Calculated properties

Bi5SbTe6 [P3m1]
functional: PBE+D3(BJ)
lattice constant a: 4.398 Å
lattice constant c: 23.73 Å

β-Si3N4 [P63/m], (0001) surface, 5.9 Å film
functional: LDA
remark: doubtful: it includes the strain energy of another functional's geometry
surface energy: 2.96 J/m2
experiment: Si3N4 (phase not stated): mean surface energy 1.8 J/m² (powder, clean, not oxidised)